[LAK on r2SCAN geometries] amorphous InGaZnO4 (a-InGaZnO4), H atom (neighbours In at 1.89 Å (which has 4 O), In at 1.98 Å (5 O); nearest O at 2.57 and 2.62 Å) at interstitial H (charge -1; as H on metal; nearest metals In at 1.9 Å, In at 2.0 Å, Ga at 3.2 Å, Ga at 3.3 Å and Ga at 3.4 Å) (remark: such values missed their lab check, which had only other elements; a learned potential made the glass; usually not the lowest form at this charge; includes a lasting rearrangement of the glass): ²H NMR quadrupolar coupling parameter C_Q = 0.063 MHz, quadrupole asymmetry parameter η = 0.16